Simulation summary

Calculations on calcium fluoride [P42/mnm] (+3.6% biaxial strain in (001), no Poisson relaxation) with PET-MAD-S 1.6+D3(BJ) (machine-learned potential) yield a strain energy E_s of 17.40 meV per atom and a direction-averaged in-plane stress σ_ip (positive for tension) of 4.529 GPa.